Simulation summary

We ran r2SCAN on MoNaLiO4 in I-4 and found that its mass per unit volume is 2.823 g/cc, its average nearest-neighbor distance ⟨dNN⟩ is 1.879 angstrom, its cell length a is 5.225 angstrom, its c-axis lattice parameter is 8.180 angstrom and its ⟨d⟩ from the Na site to its 4 NNs is 2.331 angstrom. When Si4Se5SO2 in C2 is calculated with r2SCAN, the mass per unit volume is 3.410 g/cc, the average nearest-neighbor distance ⟨dNN⟩ is 1.945 angstrom, the cell length a is 10.45 angstrom, the lattice parameter b is 5.977 angstrom, the c-axis lattice parameter is 10.00 angstrom and the lattice angle β of the conventional cell is 117.0 deg. We ran PBEsol on half-Heusler CoTiSb (-0.75% biaxial strain in the (001) plane) and found that its mass per unit volume is 7.790 g/cc, its average nearest-neighbor distance ⟨dNN⟩ is 2.511 angstrom, its shortest Ti–neighbor distance in the first coordination shell is 2.511 angstrom, its longest Ti bond length in the first coordination shell is 2.511 angstrom and its lattice strain perpendicular to the (001) planes is 0.495 %. When Ir2MoZr3 in Cmmm is calculated with r2SCAN, the mass per unit volume is 11.65 g/cc, the average nearest-neighbor distance ⟨dNN⟩ is 2.847 angstrom, the cell length a is 4.617 angstrom, the lattice parameter b is 13.84 angstrom, the c-axis lattice parameter is 3.364 angstrom and the ⟨d⟩ from the Zr site to its 8 NNs is 2.855 angstrom. We ran r2SCAN on RhB2 in Pmmn and found that its mass per unit volume is 7.500 g/cc, its average nearest-neighbor distance ⟨dNN⟩ is 1.903 angstrom, its cell length a is 2.982 angstrom, its lattice parameter b is 4.606 angstrom, its c-axis lattice parameter is 4.014 angstrom and its ⟨d⟩ from the Rh site to its 8 NNs is 2.203 angstrom. We ran r2SCAN on InYO2S in P4mm and found that its mass per unit volume is 5.007 g/cc, its average nearest-neighbor distance ⟨dNN⟩ is 2.225 angstrom, its cell length a is 3.876 angstrom, its c-axis lattice parameter is 5.913 angstrom and its ⟨d⟩ from the In site to its 4 NNs is 2.147 angstrom. We ran r2SCAN on Ga2AlInPSb3 in Cm and found that its mass per unit volume is 5.009 g/cc, its average nearest-neighbor distance ⟨dNN⟩ is 2.542 angstrom, its cell length a is 8.607 angstrom, its lattice parameter b is 8.572 angstrom, its c-axis lattice parameter is 6.089 angstrom and its lattice angle β of the conventional cell is 90.25 deg. When PbAs2O6 in P-31m is calculated with PBEsol, the mass per unit volume is 6.538 g/cc, the average nearest-neighbor distance ⟨dNN⟩ is 1.932 angstrom, the cell length a is 4.925 angstrom, the c-axis lattice parameter is 5.478 angstrom and the ⟨d⟩ from the Pb site to its 6 NNs is 2.537 angstrom. Measurements on PbAs2O6 (P-31m) find a density of 6.42 g/cm³ (288 K) and a = 4.87, c = 5.49 Å (PbSb2O6 type). When In4TeS3 in Pm is calculated with PBEsol, the mass per unit volume is 5.611 g/cc, the average nearest-neighbor distance ⟨dNN⟩ is 2.573 angstrom, the cell length a is 4.565 angstrom, the lattice parameter b is 4.061 angstrom, the c-axis lattice parameter is 10.90 angstrom and the lattice angle β of the conventional cell is 90.85 deg. We ran r2SCAN on NiSiGe in Pmn21 and found that its mass per unit volume is 6.131 g/cc, its average nearest-neighbor distance ⟨dNN⟩ is 2.327 angstrom, its cell length a is 2.708 angstrom, its lattice parameter b is 5.615 angstrom, its c-axis lattice parameter is 5.679 angstrom and its ⟨d⟩ from the Ni site to its 8 NNs is 2.446 angstrom. We ran PBEsol on antifluorite K2S and found that its mass per unit volume is 1.875 g/cc, its average nearest-neighbor distance ⟨dNN⟩ is 3.165 angstrom, its cell length a is 7.310 angstrom and its ⟨d⟩ from the K site to its 4 NNs is 3.165 angstrom. Experimentally, it has a density of 1.81 g/cm³ (287 K) and a = 7.406 Å (anti-fluorite, 298 K). We ran r2SCAN on AlCu2BSe4 in I-4 and found that its mass per unit volume is 5.196 g/cc, its average nearest-neighbor distance ⟨dNN⟩ is 2.208 angstrom, its cell length a is 5.424 angstrom, its c-axis lattice parameter is 10.44 angstrom and its ⟨d⟩ from the Al site to its 4 NNs is 2.400 angstrom. When HfZr2Rh in P4/mmm is calculated with r2SCAN, the mass per unit volume is 9.620 g/cc, the average nearest-neighbor distance ⟨dNN⟩ is 2.908 angstrom, the cell length a is 3.304 angstrom, the c-axis lattice parameter is 7.336 angstrom and the ⟨d⟩ from the Rh site to its 8 NNs is 2.842 angstrom. We ran r2SCAN on LuLaSi2O7 in C2 and found that its mass per unit volume is 5.419 g/cc, its average nearest-neighbor distance ⟨dNN⟩ is 1.745 angstrom, its cell length a is 7.048 angstrom, its lattice parameter b is 9.041 angstrom, its c-axis lattice parameter is 4.718 angstrom and its lattice angle β of the conventional cell is 100.7 deg. When Cs3KH4O4 in P1 is calculated with PBEsol, the mass per unit volume is 4.195 g/cc, the average nearest-neighbor distance ⟨dNN⟩ is 1.593 angstrom, the cell length a is 5.828 angstrom, the lattice parameter b is 6.078 angstrom, the c-axis lattice parameter is 6.090 angstrom and the average distance from Cs to its 11 nearest neighbors is 3.058 angstrom. We ran r2SCAN on LiYSe2 in R3m and found that its mass per unit volume is 4.344 g/cc, its average nearest-neighbor distance ⟨dNN⟩ is 2.822 angstrom, its cell length a is 4.031 angstrom, its c-axis lattice parameter is 20.68 angstrom and its ⟨d⟩ from the Li site to its 6 NNs is 2.944 angstrom. When Al4Co5Si in P4/mmm is calculated with PBEsol, the mass per unit volume is 6.454 g/cc, the average nearest-neighbor distance ⟨dNN⟩ is 2.413 angstrom, the cell length a is 2.802 angstrom, the c-axis lattice parameter is 14.12 angstrom and the average distance from the Co site to its first coordination shell is 2.514 angstrom. When In5CuZr in P4/mmm is calculated with r2SCAN, the mass per unit volume is 7.939 g/cc, the average nearest-neighbor distance ⟨dNN⟩ is 2.833 angstrom, the cell length a is 4.439 angstrom, the c-axis lattice parameter is 7.738 angstrom and the ⟨d⟩ from the Cu site to its 8 NNs is 2.711 angstrom. When Sn2YLa in Amm2 is calculated with r2SCAN, the mass per unit volume is 6.438 g/cc, the average nearest-neighbor distance ⟨dNN⟩ is 3.127 angstrom, the cell length a is 4.382 angstrom, the lattice parameter b is 4.665 angstrom, the c-axis lattice parameter is 11.74 angstrom and the ⟨d⟩ from the Sn site to its 2 NNs is 3.034 angstrom. When Mo5W in P-3m1 is calculated with r2SCAN, the mass per unit volume is 11.71 g/cc, the average nearest-neighbor distance ⟨dNN⟩ is 2.729 angstrom, the cell length a is 4.456 angstrom, the c-axis lattice parameter is 5.471 angstrom and the ⟨d⟩ from the W site to its 8 NNs is 2.732 angstrom. When TlHg2LiSeS3 in Cm is calculated with r2SCAN, the mass per unit volume is 6.358 g/cc, the average nearest-neighbor distance ⟨dNN⟩ is 2.495 angstrom, the cell length a is 8.348 angstrom, the lattice parameter b is 8.360 angstrom, the c-axis lattice parameter is 7.222 angstrom and the lattice angle β of the conventional cell is 125.3 deg. We ran r2SCAN on PdNiTi4 in P4/mmm and found that its mass per unit volume is 6.495 g/cc, its average nearest-neighbor distance ⟨dNN⟩ is 2.673 angstrom, its cell length a is 3.037 angstrom, its c-axis lattice parameter is 9.884 angstrom and its ⟨d⟩ from the Ni site to its 8 NNs is 2.614 angstrom. When AgSrSb in P-6m2 is calculated with r2SCAN, the mass per unit volume is 6.003 g/cc, the average nearest-neighbor distance ⟨dNN⟩ is 3.002 angstrom, the cell length a is 4.725 angstrom, the c-axis lattice parameter is 4.539 angstrom and the ⟨d⟩ from the Ag site to its 3 NNs is 2.728 angstrom. We ran rVV10 on SnSeTe in P-3m1 and found that its mass per unit volume is 6.150 g/cc, its average nearest-neighbor distance ⟨dNN⟩ is 2.958 angstrom, its cell length a is 4.251 angstrom, its c-axis lattice parameter is 11.23 angstrom and its ⟨d⟩ from the Sn site to its 6 NNs is 2.989 angstrom.